Simulation summary

non-SCC DFTB (tight binding) predicts that α-PbO2-type SiO2 (at p = 8 GPa) has an enthalpy relative to the Pa-3 phase of -320.4 meV per atom.